DFT results

AuBiF4 (space group I41/amd) by HSE12s -> m_e* 1.66 m_0
NbSnAsO₆ (space group P312, no. 149) by HISS -> m_e* 0.84 m_0